[r²SCAN] La5Si3O [Fmmm], Sb(Si) center (9-fold site), 1/12 substitution: DOS near E_F (about ±0.4 eV) = 0.777 states/eV per atom
[OFR2] AgYMg2 [Imm2]: DOS near E_F (about ±0.4 eV) = 0.564 states/eV per atom
[HSEsol] In8N3As5 [I-4m2]: DOS near E_F (about ±0.4 eV) = 0.130 states/eV per atom
[r²SCAN] Sn2Ni3CoY4 [Cm]: DOS near E_F (about ±0.4 eV) = 0.716 states/eV per atom, mixing energy relative to Y2Ni2Sn and Y2Co2Sn in the Cmmm structure = 30.92 meV/atom